DFT results

When tellurium on a lattice site next to boron on a lattice site in silicon (charge 0, spin 1/2, about Cs symmetry, nucleus: Si with 4 Si at 2.36 Å, 4.5 Å from the atom with the most spin) is calculated with DD-PBE0 on HSE06 geometries (remark: the cell is far too small for this state; sensitive to the k-mesh; the isotropic part lacks core polarization), the isotropic ²⁹Si hyperfine coupling a is -18.9 MHz and the axial ²⁹Si hyperfine coupling b (A∥ = a + 2b) is 0.10 MHz.

When gold on the silicon site in 4H-silicon carbide [P63mc] (4H polytype, charge +1, spin 1, on the hexagonal site of Si, about Cs symmetry, nucleus: Si with 4 C at 1.86 to 1.88 Å, 1.86 Å from the atom with the most spin, mean of 2 alike) is calculated with DD-PBE0 on HSE06 geometries (remark: the ground state is unsure; the isotropic part lacks core polarization), the isotropic ²⁹Si hyperfine coupling a is 7.03 MHz and the axial ²⁹Si hyperfine coupling b (A∥ = a + 2b) is -0.23 MHz.